Calculated properties

Formula	Space group	Functional	Remark	Net moment [μB per atom]
CdZnSb2	P212121	r²SCAN+rVV10	-	0.00
Cl2 F1 Tb1	#15	rev-vdW-DF2	4f moments left out	0.00
C5 Ta2 Zr3	#166	DFT (r2SCAN)	-	0.00
KP	P212121	r²SCAN+rVV10	-	0.00
dizinc titanate	#122	DFT (r2SCAN)	-	0.00
Ni7 Si1	#225	DFT (r2SCAN)	-	0.46
Ag1 Cl1 Sb2 Te3	#11	r²SCAN+rVV10	-	0.00
OsSi7O16	C2	DFT (r2SCAN)	-	0.08